DFT results

HSE06 run on Fr2Ni3S4(110) surface in Fmmm, 10.1 Å film finished: calculated energy gap = 0.80 eV